Computed values

formula  case  method  remark  shortest bond length Zr-O [Å]  longest bond length Zr-O [Å]
clean (001)-oriented monoclinic ZrO<sub>2</sub> surface  surface Zr atom (bonded to 6 O; 1.1 Å below the surface's top heavy atom; one of 4 alike)  r2SCAN+rVV10  the surface is metastable, as it has a lower form  1.99  2.54